Calculated properties

Formula & Space group & System & Method & Result \\
\hline
LiMgI3 (lithium magnesium iodide) & P-31m & - & r2SCAN+rVV10 & formation energy from the elements -1.21 eV per atom \\
Li-Ra-Pt-Al compound LiRaPt2Al2 & P-3m1 & (01-12) face & r2SCAN+rVV10 & surface energy γ 1.03 J/m2 \\